Heusler InCu2La, [111] axis strained uniaxially by -1.5% / DFT-PBEsol (remark: without LO-TO splitting) / highest zone-center phonon: 156 cm-1
Sn2SiC [Cm] / DFT-PBEsol (remark: doubtful: the k-mesh, or the interpolation on it, may be too coarse) / density of states within about 0.2 eV of the Fermi level: 0.258 states/eV per atom
Ga2NSb [Cm] / DFT-PBEsol / density: 6.156 g/cm³ / mean distance to the nearest neighbour: 2.144 Å / lattice constant a: 19.75 Å / lattice constant b: 3.640 Å / lattice constant c: 6.197 Å / β of the conventional cell: 90.59 °
Ni3PdGe2Si2 [Pm] / PET-OMat-S (machine-learned potential) / shear modulus (Hill average): 52.92 GPa / Young's modulus (Hill average): 141.2 GPa
Sn2Pb4S4TeSe [Amm2] / DFT-PBE / lattice constant a: 6.024 Å / lattice constant b: 6.031 Å / lattice constant c: 19.57 Å / density: 6.545 g/cm³ / mean distance to the nearest neighbour: 2.830 Å
MgLa6In [P4/mmm] / DFT-PBEsol / density: 6.486 g/cm³ / mean distance to the nearest neighbour: 3.513 Å / lattice constant a: 4.997 Å / lattice constant c: 9.972 Å / mean distance from the In site to its 12 nearest neighbours: 3.515 Å
Ba2ZrTiO6 [P4mm], +2% biaxial strain in the (001) plane / DFT-PBE / volume: 14.7 Å³/atom
InAl2Sc3N6 [C2/m], biaxially strained by +3% in the (001) plane, cell otherwise fixed / PBE0 / calculated smallest direct gap: 2.715 eV